DFT results

| Compound | Space group | Case | Functional | Theoretical band-gap energy [eV] |
|---|---|---|---|---|
| Mg2Pt4Pd2B | - | (101) film, about 9 Å thick ({111} on the underlying cubic axes), with Hg for the outermost Mg | HSE | 0.00 |
| WTa<sub>4</sub>C<sub>5</sub> | C2/m, No. 12 | - | r²SCAN | 0.00 |
| MgSrGe | Pnma, No. 62 | - | HISS | 0.53 |
| YNi4Ga2Al | R-3m | (11-20) surface, 8.0 Å film | HISS | 0.00 |
| Cr<sub>8</sub>V | I4/mmm, No. 139 | - | GGA-PBEsol | 0.00 |
| SrInP | P4/nmm | - | HSE12 | 0.00 |
| In<sub>2</sub>AgSbTe<sub>2</sub> | Cmc2<sub>1</sub>, No. 36 | (010) surface plane, film thickness 11.8 Å | r2SCAN+D4 | 0.97 |
| YCoSn | Pnma | (100) surface, 7.2 Å film | EV93 | 0.00 |